Benchmark for Ba3Cr2WO9 (P63/mmc)

Lattice constant a
- measured: 5.75 Å (hexagonal BaTiO3 type)
- calculated, PBE+U: 5.783 Å

Lattice constant c
- measured: 14.3 Å (hexagonal BaTiO3 type)
- calculated, PBE+U: 14.25 Å